DFT results

hexagonal lanthanum oxide (P-3m1), (H_i + V_O) complex, charge -2, spin 3/2, on the O site with 4 La at a mean 2.39 Å, about C3v symmetry, nucleus: La with 1 H at 2.33 Å and 6 O at 2.37 to 2.90 Å, 3.78 Å from the atom with the most spin, mean of 3 alike
functional: r2SCAN on HSE06 geometries
remark: hardly checked against measurements for such a metal; the ground state is unsure; the orbital term is left out, and may be large; the isotropic part lacks core polarization
isotropic part of the ¹³⁹La hyperfine tensor: 81.7 MHz
axial component T of the ¹³⁹La A-tensor (A∥ = a_iso + 2T): 5.69 MHz